| formula | space group | system | theory | remark | result |
|---|---|---|---|---|---|
| NbMo2 | Cmcm | - | HISS | - | average volume per atom 16.1 Å^3/atom |
| NdNi4In | F-43m | - | GGA-PBEsol | - | largest local spin magnetic moment μ_spin 3.026 μ_B |
| BSi2As | I-42d | P = 1.5 GPa | r²SCAN | without LO-TO splitting | top zone-centre optical mode 767 cm^-1 |
| HfTiC | Fmmm | - | PBEsol+DMFT | - | max. long-lived d moment (PM state) 0.089 μ_B; largest instantaneous d-electron local moment 1.576 μ_B; quasiparticle mass enhancement 1.089 |
| Mn3ZnC | Pm-3m | (110) biaxial strain, ε = -1.2% | HSE | - | theoretical VBM–CBM gap 0.00 eV |
| Pt2Ni4Al3Ge3 | I4/mmm | - | HSE | - | average volume per atom 12.9 Å^3/atom |
| HfV3C2N2 | P3m1 | - | GGA-PBEsol | - | lowest optical-branch frequency at the BZ center (negative for an imaginary mode) 109.2 cm^-1; phonon contribution to the basal-plane electrical resistivity at 300 K 68.67 μΩ cm; 300 K lattice-scattering resistivity along c 59.47 μΩ cm; λe-ph 0.747; mean free path of electrons at 300 K 1.827 nm |
| Nb7Au | P4/mmm | - | PET-OMAD-S (machine-learned potential) | - | bulk modulus B 160 GPa |